Calculations on Sr2MgZnN [P4/mmm] with PBEsol yield a lowest zone-center optical phonon frequency (negative if imaginary) of 54.01 1/cm.